Simulation summary

Compound & Symmetry & System & Functional & Binding energy of a single interstitial Ag atom [eV] & Lattice volume expansion due to a single silver interstitial [Å3] & Change in total cell magnetisation on addition of one silver atom [μ_B] \\
\hline
Ba4Nb2O9 & No. 176 & silver interstitial & r²SCAN & -2.91 & 6.7 & 1 \\
spinel Ga2O4Zn & No. 227 & silver interstitial & r²SCAN & -5.08 & 39.2 & 0.00 \\